Calculated properties

compound, space group, case, theory, remark, result
"model native oxide of Cu: Cu2O(100), bridging OH coverage 5.6 per nm²", -, "reaction O-H* + AlMe2(OiPr) → O-AlMe(OiPr)* + CH4 (AlMe2(OiPr) = isopropoxodimethylaluminium), 1.43 nm² cell", rev-vdW-DF2//r²SCAN+rVV10, r2SCAN+rVV10 missed its lab check on barriers, transition-state energy (relative to the separated reactants) -0.87 eV
Ni(dmap) adsorbed on Ni(111), -, dmap: 1-dimethylamino-2-propoxide, optB88-vdW//rev-vdW-DF2, the same calculation in rev-vdW-DF2 missed its lab check, "formation energy (against Ni(s), CH4(g), H2O(g), NH3(g) and H2(g)) 3.71 eV"
reaction Ta((CH3)3CN)(N(CH3)2)3* → Ta((CH3)3CN)(CH3NCH2)(N(CH3)2)2* + H* on Al-terminated Al3Ta(110) precovered with 15.1 H per nm², -, 1.86 nm² cell, RPBE//rev-vdW-DF2, -, energy of the transition state relative to the gas-phase reactant 2.75 eV
gas-phase dissociative electron attachment e⁻ + HfCpBr3 → HfBr3⁻ + Cp, -, -, PBE0-D3(BJ)//ωB97X-D3(BJ), not checked against measurements, thermochemical threshold energy at 0 K 3.26 eV
GaN, -, "phosphorus incorporated on the nitrogen sublattice, net spin 1 μB at charge +1 and 0 μB at charge 0", HISS, "such barriers missed their lab check, and real ones can be far lower", classical capture barrier from the configuration-coordinate curves (hole capture at charge 0) 0.01 eV; Marcus capture barrier (hole capture at charge 0) 0.01 eV
"InGaZnO4 (amorphous, low density, 4.75 g/cm³)", -, "O atom (bonded to 2 In and 1 Ga; to 3 In and 1 Ga without the defect; 3.15 Å from the defect) at an O vacancy holding two H (charge 0; as two H on metals; the missing O was bonded to 2 In, 1 Ga and 1 Zn; nearest metals Zn at 2.0 Å, Ga at 2.4 Å, In at 2.5 Å, In at 2.5 Å and Ga at 3.3 Å)", DFT (r2SCAN), not checked against measurements; a learned potential made the glass; with the core hole its sign may differ, initial-state O 1s binding-energy shift (relative to its element's mean in the defect-free film) -0.30 eV; initial-state O 1s binding-energy shift (relative to the same atom without the defect) -0.05 eV
gas-phase ligand-exchange reaction ScBr3 + BH3 → ScHBr2 + BH2Br, -, -, collision-limit rate theory on ωB97M-V//ωB97X-D3(BJ), "not checked against measurements; no saddle was found, and the real rate may be far lower; the pair may be trapped as a complex", "log10 of an upper bound on the reaction probability per collision (100 °C, high-pressure limit) -16.4; log10 of an upper bound on the reaction probability per collision (200 °C, high-pressure limit) -12.6; log10 of an upper bound on the reaction probability per collision (300 °C, high-pressure limit) -10.1; log10 of an upper bound on the reaction probability per collision (400 °C, high-pressure limit) -8.4"
amorphous Si3N4 with 4.3 NH2 and 4.3 NH per nm², -, "H2 adsorbed on a full inhibitor layer of benzotriazole (bound by benzotriazole + NH2* → C6H4N3* + NH3; 3.4 per nm²), 1.16 nm² cell", rev-vdW-DF2//r²SCAN+rVV10, r2SCAN+rVV10 missed its lab check on layers' densities and losses; one patch of a glass that a learned potential made; the slab has a lower form, molecular adsorption energy (negative if bound) -0.14 eV
gaseous MoFCl3, -, name: trichlorofluoromolybdenum, binary-encounter-Bethe (BEB) theory on Hartree-Fock orbitals with an ωB97M-V threshold, not checked against measurements; Hartree-Fock's electronic state may differ from DFT's, peak total electron-impact ionization cross section 13.5 Å²; electron energy at the peak of the ionization cross section 79 eV
adsorbed MoF on Mo(110) with preadsorbed I at 6.2 atoms/nm², -, 1.12 nm² cell, rev-vdW-DF2, -, shortest bond from adsorbate Mo to surface Mo 2.39 Å; Mo-F bond length within the adsorbate 1.92 Å
"polar orthorhombic (Pca21) Hf0.5Zr0.5O2 with La on 12.5% of the cation sites, Ce on 6.25% of the cation sites and compensating vacancies on 3.12% of the O sites", -, "stress-free, one quasi-random Hf13Zr13La4Ce2O62 cell", r²SCAN+rVV10, the polar phase is strongly distorted, density 7.847 g/cm³; effective polar phonon frequency 272 cm-1
GaP, -, "copper interstitial migration, path: the lowest for long-range travel, charge +1", DFT (r2SCAN), not checked against measurements, migration barrier at a hydrostatic volume change of -1.5% 0.479 eV; migration barrier at a hydrostatic volume change of +1.5% 0.488 eV; migration barrier at -2% biaxial strain in the (001) plane in the most favourable orientation 0.463 eV; migration barrier at +2% biaxial strain in the (001) plane in the most favourable orientation 0.472 eV; migration barrier at -1% strain under uniaxial stress along [110] in the most favourable orientation 0.474 eV; migration barrier at +1% strain under uniaxial stress along [110] in the most favourable orientation 0.479 eV
wurtzite GaN with Gd on 41.7% of the cation sites, -, "stress-free, one quasi-random Ga28Gd20N48 cell", DFT (r2SCAN), not checked against measurements, longitudinal sound speed along c at open circuit 5.53 km/s
diamond cubic Si, Fd-3m, "N on Si's site next to interstitial H, charge 0, atom: N with 3 Si at 1.83 to 1.84 Å, part of the defect", HSE06 ΔSCF on r²SCAN geometries, such values missed their lab check; one k-point can split like atoms by about 0.3 eV, core-level N 1s binding-energy shift (relative to N on Si's site at charge -1) 0.53 eV
porous organosilicate glass (SiCOH) with two methyl groups to three Si (modelled as Si27C18O45H54), -, "reaction Si-O + HCl → Si-Cl + H-O of one molecule with one Si-O bond, at one 1.62 Å bond picked as typical, with the attacked Si bonded to 3 O and 1 C, and the leaving O to 2 Si at an angle of 150° to the bond", r²SCAN+rVV10, this method missed its lab check on reaction energies; the glass is a bond-switching model, "reaction energy (from the free gas and the empty glass, negative if favourable) 0.38 eV"
gaseous Ta(NMe2), -, name: (dimethylamido)tantalum, ωB97X-D3(BJ), -, Hirshfeld charge on the Ta atom 0.10 e; Hirshfeld charge on the dimethylamido ligand -0.10 e; Hirshfeld spin population on the Ta atom 1.93; Hirshfeld spin population on the dimethylamido ligand 0.07
short-circuited MoN(0001)/Ga0.67Sc0.33N(0001)/MoN(0001) capacitor with a wurtzite film and Mo-terminated electrodes, -, "8 cation planes thick, ordered alloy with zigzag chains of the rarer cation, NiAs-type MoN strained to fit the film, single domain, at the interface that the polarization points toward", r²SCAN+rVV10, not checked against measurements; an interface reacted; the film reconstructed here, areal density of contacts from the film's N to the electrode's Mo 31.7 per nm²; shortest length of contacts from the film's N to the electrode's Mo 2.04 Å; mean length of contacts from the film's N to the electrode's Mo 2.06 Å; areal density of contacts from the film's Ga to the electrode's Mo 14.1 per nm²; shortest length of contacts from the film's Ga to the electrode's Mo 2.61 Å; mean length of contacts from the film's Ga to the electrode's Mo 2.88 Å
BCl3 + CH3CH(CH3)OH → BCl2OCH(CH3)2 + HCl (gas-phase protonolysis), -, -, transition-state theory with Eckart tunneling on ωB97M-V//ωB97X-D3(BJ), this method missed its lab check on rates, "log10 of the reaction probability per collision (100 °C, high-pressure limit) -7.4; log10 of the reaction probability per collision (200 °C, high-pressure limit) -7.1; log10 of the reaction probability per collision (300 °C, high-pressure limit) -6.8; log10 of the reaction probability per collision (400 °C, high-pressure limit) -6.6"
3C-SiC, -, "aluminum interstitial migration, path: the lowest for long-range travel, charge +3", DFT (r2SCAN), not checked against measurements, migration barrier at a hydrostatic volume change of -1.5% 3.089 eV; migration barrier at a hydrostatic volume change of +1.5% 3.016 eV; migration barrier at -2% biaxial strain in the (001) plane in the most favourable orientation 3.098 eV; migration barrier at +2% biaxial strain in the (001) plane in the most favourable orientation 2.965 eV; migration barrier at -1% strain under uniaxial stress along [110] in the most favourable orientation 3.021 eV; migration barrier at +1% strain under uniaxial stress along [110] in the most favourable orientation 2.990 eV
ZnSe, -, "pair made of hydrogen in an interstitial position and hydrogen in an interstitial position, in its lowest form at each charge", hybrid DFT (HSE06), the pair may not be bound; not checked against measurements, transition level above the valence band top at a hydrostatic volume change of -1.5% (+2/0) 0.190 eV; transition level above the valence band top at a hydrostatic volume change of +1.5% (+2/0) 0.350 eV; transition level above the valence band top at -2% biaxial strain in the (001) plane in the most favourable orientation (+2/0) 0.157 eV; transition level above the valence band top at +2% biaxial strain in the (001) plane in the most favourable orientation (+2/0) 0.281 eV; transition level above the valence band top at -1% strain under uniaxial stress along [110] in the most favourable orientation (+2/0) 0.210 eV; transition level above the valence band top at +1% strain under uniaxial stress along [110] in the most favourable orientation (+2/0) 0.281 eV
amorphous InGaZnO_x (In/Ga/Zn molar ratio 2/1/2), -, "O atom (bonded to 2 In and 2 Zn; 3.59 Å from the defect) at an O vacancy holding two H (charge +2; as one H on metal and a hydroxyl; the missing O was bonded to 3 In and 1 Ga; nearest metals Ga at 1.8 Å, In at 2.3 Å, In at 2.5 Å, In at 2.5 Å and Ga at 3.6 Å)", DFT (r2SCAN), "not checked against measurements; a learned potential made the glass; without the cell's charged background, about 0.2 eV higher per unit of positive charge; with the core hole its sign may differ", initial-state O 1s binding-energy shift (relative to its element's mean in the defect-free film) 0.32 eV; initial-state O 1s binding-energy shift (relative to the same atom without the defect) 0.18 eV
rutile SnO2, P42/mnm, Sr on Sn's site, DD-RSH-CAM, the host's gap may be too wide, transition level above valence band (-1/-2) 2.41 eV; transition level below conduction band (-1/-2) 1.73 eV
O2_ad → 2 O_ad on Rh(111) with a preadsorbed O layer of 9.9 atoms nm⁻², -, 1.01 nm² cell, RPBE//rev-vdW-DF2, "the layer rearranges into a higher form than its reference, and a lower one may exist; the search may have missed a lower arrangement of the layer; the reactant is unbound in this method, so this means little", activation barrier from the adsorbed reactant 0.73 eV
bare W(110) surface, -, "reaction Hf(NMe2)4 → C8H23HfN4* + H* (by C-H scission; Hf(NMe2)4 = tetrakis(dimethylamido)hafnium) at a full inhibitor layer of trimethylamine (bound by NMe3 → C3H8N* + ½ H2; 3.4 per nm²), 1.48 nm² cell", rev-vdW-DF2//r²SCAN+rVV10, "not checked against measurements; the inhibitors move aside, over an unknown barrier", reaction energy (from the separated reactants to the adsorbed products) 0.43 eV